crystal; symmetry; case; functional; result
SrTaIr; P4/nmm; (100) surface, 9.0 Å film; MVS; electronic DOS in a window of about ±0.2 eV centered on the Fermi energy 1.152 states/eV per atom
monoclinic Al4Co; #12; -; PBEsol; electronic DOS in a window of about ±0.4 eV centered on the Fermi energy 0.344 states/eV per atom
tetragonal MoPtPdNi; #99; neutral vacancy on the Mo sublattice (VMo), 32-atom supercell, elemental reference states; PBEsol; formation energy E_f 2.5 eV
hexagonal Ti6CuGa2; #189; neutral vacancy on the Ga sublattice (VGa), simulation box of 27 atoms; LDA; electronic DOS in a window of about ±0.4 eV centered on the Fermi energy 1.463 states/eV per atom